At the HSE06+D3 level, ZrS3 (P2_1/m) (temperature: 300) shows a κph at 300 K along the most thermally conductive direction, from the BTE at the HSE06 level of 23.52 W/m·K, an orientation-averaged phonon thermal conductivity at 300 K excluding phonon-isotope scattering (BTE with the HSE06 hybrid functional) of 13.46 W/m·K, a proportion of heat-carrying phonon scattering due to 4-phonon interactions at 300 K (Peierls-Boltzmann equation, HSE06 hybrid functional) of 11.0 %, a phonon mean free path at 50% cumulative lattice thermal conductivity at 300 K (BTE, HSE06) of 56.7 nm, a lattice thermal conductivity κa at 300 K (Boltzmann transport, HSE06 hybrid functional) of 13.72 W/m·K and a bb component of the lattice thermal conductivity tensor at 300 K (BTE with HSE06 force constants) of 23.52 W/m·K.
At the hybrid DFT (HSE06) level, CuAl3As2Se2 (P-4m2) shows a κph at 300 K along the most thermally conductive direction, from the BTE at the HSE06 level of 11.51 W/m·K.
At the hybrid DFT (HSE06) level, ordered Ba0.5Sr0.5O (R-3m) shows a κph at 300 K along the most thermally conductive direction, from the BTE at the HSE06 level of 3.65 W/m·K.
At the hybrid DFT (HSE06) level, Zn3Al2SeS5 (Cm) (temperature: 300) shows a κph at 300 K along the most thermally conductive direction, from the BTE at the HSE06 level of 10.59 W/m·K, an orientation-averaged phonon thermal conductivity at 300 K excluding phonon-isotope scattering (BTE with the HSE06 hybrid functional) of 10.23 W/m·K, a proportion of heat-carrying phonon scattering due to 4-phonon interactions at 300 K (Peierls-Boltzmann equation, HSE06 hybrid functional) of 8.1 %, a phonon mean free path at 50% cumulative lattice thermal conductivity at 300 K (BTE, HSE06) of 162.2 nm, a lattice thermal conductivity κa at 300 K (Boltzmann transport, HSE06 hybrid functional) of 10.56 W/m·K and a bb component of the lattice thermal conductivity tensor at 300 K (BTE with HSE06 force constants) of 10.33 W/m·K.
According to hybrid DFT (HSE06), Cu2ZnGeTe2S2 (C2) has a κph at 300 K along the most thermally conductive direction, from the BTE at the HSE06 level of 5.61 W/m·K.
According to hybrid DFT (HSE06), 2H-LiNbS2 (temperature: 300) has a κph at 300 K along the most thermally conductive direction, from the BTE at the HSE06 level of 20.78 W/m·K, an orientation-averaged phonon thermal conductivity at 300 K excluding phonon-isotope scattering (BTE with the HSE06 hybrid functional) of 14.88 W/m·K, a proportion of heat-carrying phonon scattering due to 4-phonon interactions at 300 K (Peierls-Boltzmann equation, HSE06 hybrid functional) of 8.0 %, a phonon mean free path at 50% cumulative lattice thermal conductivity at 300 K (BTE, HSE06) of 32.8 nm, a lattice thermal conductivity κa at 300 K (Boltzmann transport, HSE06 hybrid functional) of 20.78 W/m·K and a bb component of the lattice thermal conductivity tensor at 300 K (BTE with HSE06 force constants) of 20.78 W/m·K.
According to hybrid DFT (HSE06), CaPtO3 (Cmcm) has a κph at 300 K along the most thermally conductive direction, from the BTE at the HSE06 level of 47.26 W/m·K and a HSE06 gain in phonon thermal conductivity at 300 K on removing isotope scattering of 1.48 %.
According to hybrid DFT (HSE06), Sr2ZnS3 (Pnma) has a κph at 300 K along the most thermally conductive direction, from the BTE at the HSE06 level of 2.62 W/m·K.
At the hybrid DFT (HSE06) level, La2FeAlO6 (R-3) (temperature: 300) (remark: without scattering by spins) shows a κph at 300 K along the most thermally conductive direction, from the BTE at the HSE06 level of 3.52 W/m·K, an orientation-averaged phonon thermal conductivity at 300 K excluding phonon-isotope scattering (BTE with the HSE06 hybrid functional) of 3.17 W/m·K, a lattice thermal conductivity κa at 300 K (Boltzmann transport, HSE06 hybrid functional) of 2.99 W/m·K, a bb component of the lattice thermal conductivity tensor at 300 K (BTE with HSE06 force constants) of 2.99 W/m·K and a c-axis κl at T = 300 K obtained by solving the BTE at the HSE06 level of 3.52 W/m·K.
According to hybrid DFT (HSE06), Zn2GeSe4 (I-42m) has a κph at 300 K along the most thermally conductive direction, from the BTE at the HSE06 level of 9.03 W/m·K and a HSE06 gain in phonon thermal conductivity at 300 K on removing isotope scattering of 2.78 %.
According to hybrid DFT (HSE06), thortveitite-type Sc2Si2O7 has a κph at 300 K along the most thermally conductive direction, from the BTE at the HSE06 level of 11.53 W/m·K.
At the hybrid DFT (HSE06) level, Y3InO6 (R-3) shows a κph at 300 K along the most thermally conductive direction, from the BTE at the HSE06 level of 12.00 W/m·K.
According to hybrid DFT (HSE06), BaYCuSe3 (Cmcm) has a κph at 300 K along the most thermally conductive direction, from the BTE at the HSE06 level of 2.67 W/m·K and a HSE06 gain in phonon thermal conductivity at 300 K on removing isotope scattering of 0.77 %.
According to hybrid DFT (HSE06), CuInTeS (I212121) has a κph at 300 K along the most thermally conductive direction, from the BTE at the HSE06 level of 4.95 W/m·K.
According to hybrid DFT (HSE06), Ga3O3N (R-3m) has a κph at 300 K along the most thermally conductive direction, from the BTE at the HSE06 level of 14.49 W/m·K.
According to HSE06+D3, MgSb2Se4 (C2/m) (temperature: 300) has a κph at 300 K along the most thermally conductive direction, from the BTE at the HSE06 level of 3.28 W/m·K, an orientation-averaged phonon thermal conductivity at 300 K excluding phonon-isotope scattering (BTE with the HSE06 hybrid functional) of 1.90 W/m·K, a proportion of heat-carrying phonon scattering due to 4-phonon interactions at 300 K (Peierls-Boltzmann equation, HSE06 hybrid functional) of 5.8 %, a phonon mean free path at 50% cumulative lattice thermal conductivity at 300 K (BTE, HSE06) of 16.2 nm, a lattice thermal conductivity κa at 300 K (Boltzmann transport, HSE06 hybrid functional) of 1.56 W/m·K and a bb component of the lattice thermal conductivity tensor at 300 K (BTE with HSE06 force constants) of 3.28 W/m·K.